Simulation summary

At the LAK on r2SCAN geometries level, a Ga atom (bonded to 4 O at 1.81 to 1.99 Å) in amorphous InGaZnO4 of low density (4.75 g/cm³) (defect-free, quenched sample 2) (remark: such values missed their lab check; a learned potential made the glass) shows a ⁷¹Ga quadrupolar coupling constant C_Q of 26.8 MHz.